Calculated properties

At the LDA level, Zn_Ag (site 2 of 2) in MgAg2GeSe4 in I-4, No. 82 (1 in 8) shows a calculated electronic gap between occupied and empty levels of 0.000 eV.
At the r²SCAN level, N substituting for O in MgCoO3 in R-3 (1 in 24) (remark: doubtful: the cells may differ in a second way, such as a distortion that only some of them made, so their differences needn't come from the stated change) shows a calculated electronic gap between occupied and empty levels of 0.258 eV.
At the AM05 level, Y_Ru in RuAl2 in Fddd, No. 70 (1 in 8) shows a calculated electronic gap between occupied and empty levels of 0.000 eV.
At the GGA-PBEsol level, Co_Te (4-fold site) in Ga2Te5 in I4/m, No. 87 (1 in 20) shows a calculated electronic gap between occupied and empty levels of 0.256 eV.
According to r²SCAN, Al substituting for Sn (site 2 of 3) in Sn3GeSi6 in R3m (1 in 12) has a calculated electronic gap between occupied and empty levels of 0.000 eV.
According to HSE, Pb_In in InAl3BAs5 in R3m, No. 160 (1 in 4) (remark: doubtful: a missing or small moment may come from starting with too little spin, or none) has a calculated electronic gap between occupied and empty levels of 0.000 eV, a total magnetization of the cell of 0.000 Bohr magnetons and a maximum local spin moment of 0.000 Bohr magnetons.
According to vdW-DF-cx, Ba4GeTeI2 in P2/m, No. 10 has a calculated electronic gap between occupied and empty levels of 0.000 eV.
At the DD-RSH-CAM level, Re substituting for Ti in rutile TiO2 in P42/mnm (1 in 16) shows a calculated electronic gap between occupied and empty levels of 2.390 eV, a total magnetization of the cell of 3 Bohr magnetons and a maximum local spin moment of 1.726 Bohr magnetons.
According to HSE, Br substituting for S in Bi3Te2S in P-3m1 (1 in 6) has a calculated electronic gap between occupied and empty levels of 0.000 eV.
At the HSE level, β-Mn3Al9Si (remark: doubtful: the moment doesn't fit the electron count, so bands are partly filled on this k-mesh) shows a calculated electronic gap between occupied and empty levels of 0.000 eV and a maximum local spin moment of 2.502 Bohr magnetons.
At the vdW-DF2 level, a neutral Ag interstitial in Ag2HgSiSe2Te2 in C2 (32-atom cell) shows a calculated electronic gap between occupied and empty levels of 0.000 eV.
According to vdW-DF-C09, I_i× in AgTlI2 in I4/mcm, No. 140 (32-atom cell) has a calculated electronic gap between occupied and empty levels of 0.203 eV.
According to HSE, Mg3Al2Pb10S15 in Cm (far pair) (remark: doubtful) has a calculated electronic gap between occupied and empty levels of 0.255 eV.
According to N12, V_In× (site 2 of 7) in In7P5Sb2 in R3m, No. 160 (42-atom cell) (remark: doubtful: the moment doesn't fit the electron count, so bands are partly filled on this k-mesh) has a calculated electronic gap between occupied and empty levels of 0.000 eV.
According to OFR2, a neutral As vacancy (site 4 of 5) in In8P3As5 in P3m1 (48-atom cell) has a calculated electronic gap between occupied and empty levels of 0.000 eV.
At the LDA level, As_S× in AgAsS in Pnma, No. 62 (48-atom cell) shows a calculated electronic gap between occupied and empty levels of 0.000 eV.
According to LDA, Ga_Cu× in chalcopyrite CuGaSe2 (32-atom cell) has a calculated electronic gap between occupied and empty levels of 0.000 eV.
According to r²SCAN, Cd2Hg3Zn2Te7 in Cm, No. 8 has a calculated electronic gap between occupied and empty levels of 0.193 eV.
According to GGA-PBEsol, a neutral Cd interstitial in Pb2CdSe3 in P-3m1 (24-atom cell) has a calculated electronic gap between occupied and empty levels of 0.000 eV.
At the GGA-PBEsol level, Zn substituting for Ga in AgGaSe2 in P-4m2 (1 in 8) shows a calculated electronic gap between occupied and empty levels of 0.000 eV.
According to vdW-DF2, MgBi2O6 in P42/mnm has a calculated electronic gap between occupied and empty levels of 0.067 eV.
At the PBEsol+D3(BJ) level, V_In× (site 2 of 4) in In6N2P3As in Cm, No. 8 (36-atom cell) (remark: doubtful: the moment doesn't fit the electron count, so bands are partly filled on this k-mesh) shows a calculated electronic gap between occupied and empty levels of 0.000 eV.
According to HSE, Hf_U in hexagonal U3O8 (11.1% Hf) has a calculated electronic gap between occupied and empty levels of 2.598 eV, a total magnetization of the cell of 4 Bohr magnetons and a maximum local spin moment of 0.839 Bohr magnetons.
At the HSE level, V_O× (4-fold site) in BaFeS2O8 in P-3, No. 147 (36-atom cell) shows a calculated electronic gap between occupied and empty levels of 4.087 eV, a total magnetization of the cell of 12 Bohr magnetons and a maximum local spin moment of 3.591 Bohr magnetons.